Ba3Sr2N2S2 in Cm by mBEEF (remark: doubtful: it relaxed to a cell whose proportions differ from the given one's by over 8%) => energy relative to the composition-weighted average of Sr₅N₂S₂ and Ba₅N₂S₂ in their C2/m forms 7.078 meV/atom